1. HfZr₃Zn₂ [P4/mmm]: r²SCAN zinc electric field gradient (V_zz) -1.46 ×10²¹ V/m², asymmetry parameter of the electric field gradient at Zn 0.00, absolute value of the nuclear quadrupole coupling constant of zinc 4.32 MHz, position of the highest-frequency peak in the zinc NQR spectrum 1.30 MHz
2. Y2ScCuAl3Ge2 [Amm2]: r²SCAN yttrium electric field gradient (V_zz) 1.76 ×10²¹ V/m², asymmetry parameter of the electric field gradient at Y 0.07, scandium electric field gradient (V_zz) 0.79 ×10²¹ V/m², asymmetry parameter of the electric field gradient at Sc 0.04, absolute value of the nuclear quadrupole coupling constant of scandium 4.19 MHz, position of the highest-frequency peak in the scandium NQR spectrum 0.898 MHz
3. Sc₂Pt₄GaAl [P4/mmm]: r²SCAN gallium electric field gradient (V_zz) 0.28 ×10²¹ V/m², asymmetry parameter of the electric field gradient at Ga 0.00, absolute value of the nuclear quadrupole coupling constant of gallium 1.15 MHz, position of the highest-frequency peak in the gallium NQR spectrum 0.574 MHz, aluminum electric field gradient (V_zz) 0.02 ×10²¹ V/m²
4. MgRuP [P6̄2m]: r²SCAN magnesium electric field gradient (V_zz) -0.67 ×10²¹ V/m², asymmetry parameter of the electric field gradient at Mg 0.78, absolute value of the nuclear quadrupole coupling constant of magnesium 3.21 MHz, position of the highest-frequency peak in the magnesium NQR spectrum 0.881 MHz, ruthenium electric field gradient (V_zz) 8.87 ×10²¹ V/m², asymmetry parameter of the electric field gradient at Ru 0.44
5. Ti₄CuC₂ [Cmcm]: r²SCAN copper electric field gradient (V_zz) -4.04 ×10²¹ V/m², asymmetry parameter of the electric field gradient at Cu 0.37, absolute value of the nuclear quadrupole coupling constant of copper 21.5 MHz, position of the highest-frequency peak in the copper NQR spectrum 11.0 MHz, carbon electric field gradient (V_zz) -0.27 ×10²¹ V/m², asymmetry parameter of the electric field gradient at C 0.60
6. MgAgGa₂ [P4/mmm]: r²SCAN magnesium electric field gradient (V_zz) 0.18 ×10²¹ V/m², asymmetry parameter of the electric field gradient at Mg 0.00, absolute value of the nuclear quadrupole coupling constant of magnesium 0.871 MHz, position of the highest-frequency peak in the magnesium NQR spectrum 0.261 MHz, silver electric field gradient (V_zz) -2.93 ×10²¹ V/m², asymmetry parameter of the electric field gradient at Ag 0.00
7. SrTiPt₂Zn [I4̄m2]: r²SCAN strontium electric field gradient (V_zz) 5.15 ×10²¹ V/m², asymmetry parameter of the electric field gradient at Sr 0.00, absolute value of the nuclear quadrupole coupling constant of strontium 38.0 MHz, position of the highest-frequency peak in the strontium NQR spectrum 6.33 MHz, titanium electric field gradient (V_zz) 0.70 ×10²¹ V/m², asymmetry parameter of the electric field gradient at Ti 0.00
8. C₈H₁₀ClN₃O₂ [P1̄]: r2SCAN+rVV10 chlorine electric field gradient (V_zz) -1.62 ×10²¹ V/m², asymmetry parameter of the electric field gradient at Cl 0.04, absolute value of the nuclear quadrupole coupling constant of chlorine 3.19 MHz, position of the highest-frequency peak in the chlorine NQR spectrum 1.60 MHz
9. La4RhZn [F-43m]: r²SCAN rhodium electric field gradient (V_zz) 10.4 ×10²¹ V/m², asymmetry parameter of the electric field gradient at Rh 0.00, zinc electric field gradient (V_zz) 0.40 ×10²¹ V/m², asymmetry parameter of the electric field gradient at Zn 0.00, absolute value of the nuclear quadrupole coupling constant of zinc 1.17 MHz, position of the highest-frequency peak in the zinc NQR spectrum 0.352 MHz
10. Li5Tl2 [R-3m]: r²SCAN thallium electric field gradient (V_zz) -4.30 ×10²¹ V/m², asymmetry parameter of the electric field gradient at Tl 0.00
11. LaRh₆Sn₃Si [P6̄m2]: r²SCAN silicon electric field gradient (V_zz) 0.96 ×10²¹ V/m², asymmetry parameter of the electric field gradient at Si 0.00
12. Sr₂MgUS₅ [Cmc2₁]: r²SCAN magnesium electric field gradient (V_zz) 2.27 ×10²¹ V/m², asymmetry parameter of the electric field gradient at Mg 0.47, absolute value of the nuclear quadrupole coupling constant of magnesium 10.9 MHz, position of the highest-frequency peak in the magnesium NQR spectrum 3.15 MHz